Simulation summary

Within vdW-DF-C09, a 2D sheet of SrZrTe6 in Amm2 (2 monolayers) (remark: doubtful) is found to have a cleaving energy of 0.55 J/m2.
Within PBE+D3(BJ), a 2D sheet of TaSnSe4 in P2/m (2 monolayers) is found to have a cleaving energy of 0.44 J/m2.
A 2D sheet of HfZrS2Te2 in Pm (layer count 1) was studied in PBE+D3(BJ), where its cleaving energy equals 0.44 J/m2.
A sheet of PbSnO2 in P4mm (1 layer) was studied in LDA, where its cleaving energy equals 0.62 J/m2.
Within PBE+D3(BJ), a 2D sheet of HfZrSe2Te2 in Pm (2 monolayers) is found to have a cleaving energy of 0.49 J/m2.
Within PET-OMat-S+D3(BJ) (machine-learned potential), a sheet of SnSSe in C2/m (2 layers) is found to have a cleaving energy of 0.35 J/m2.
Within rev-vdW-DF2, a 2D sheet of BAs (boron arsenide) in P6_3/mmc (2 monolayers) (remark: doubtful: differences from other cells or methods may come from unequal k-meshes, smearings or other settings) is found to have a cleaving energy of 0.33 J/m2.
A 2D sheet of WMoS2Se2 in Cm (2 monolayers) was studied in PBE+D3(BJ), where its cleaving energy equals 0.57 J/m2.
A 2D sheet of ordered W0.5Mo0.5Te2 in Pm (2 monolayers) was studied in vdW-DF, where its cleaving energy equals 0.28 J/m2.
A 2D sheet of ordered Ta0.75Nb0.25S2 in P-3m1 (2 monolayers) was studied in rVV10, where its cleaving energy equals 0.48 J/m2.
A 2D sheet of WSSe in P-3m1 (3 monolayers) was studied in PBE (remark: doubtful: it includes the strain energy of another functional's geometry), where its cleaving energy equals -0.14 J/m2.
A sheet of NbMoSe4 in Cm (2 layers) was studied in vdW-DF-cx, where its cleaving energy equals 0.47 J/m2.